[r2SCAN+rVV10] amorphous Si3N4 surface with 4.3 NH2 nm⁻² and 4.3 NH nm⁻², reaction N-H* + Si2H6 → N-SiH3* + SiH4, 1.16 nm² cell (remark: this method missed its lab check on barriers; a lower path may exist; its edge-sharing tetrahedra may be unusually reactive; one patch of a glass that a learned potential made; the slab has a lower form): transition-state energy relative to the adsorbed state = 1.41 eV, ΔE‡ relative to the separated reactants = 0.92 eV
[a mean-field microkinetic model on RPBE//rev-vdW-DF2 (worse than guessing on published processes)] thermal ALD of TaSi2 on Si-terminated TaSi2(10-12) from TaF5, then SiHCl3, then H2, doses: 10 Pa for 2 s then 100 Pa for 10 s then 100 Pa for 10 s, with 5 s purges (remark: this model missed its lab check; some by-products' volatility is assumed; saturation is unsure, as dense layers rebuild the surface; no growth of TaSi2; that may be false, as this functional puts deposition too far uphill; not yet steady): net growth per cycle (GPC) of Si at 400 °C = -0.0060 atoms/nm², net growth per cycle (GPC) of Ta at 400 °C = 0.00 atoms/nm²
[HSE06 on r2SCAN geometries] a-InGaZnO4 (cooling rate 270 K/ps), O atom (bonded to 2 In and 2 Zn; 3.40 Å from the defect) at an O vacancy (charge 0; the missing O was bonded to 2 In and 1 Zn; nearest metals Zn at 1.7 Å, In at 1.8 Å, In at 2.3 Å, Ga at 3.2 Å and Ga at 3.2 Å) (remark: such values missed their lab check; a learned potential made the glass): ¹⁷O quadrupole coupling C_Q (eQV_zz/h) = 2.85 MHz
[RPBE//rev-vdW-DF2] formation of HBr* and Al* from AlBr* and H* on W(110) (remark: this method puts whole depositions too far uphill): energy of reaction with all species adsorbed separately = 2.40 eV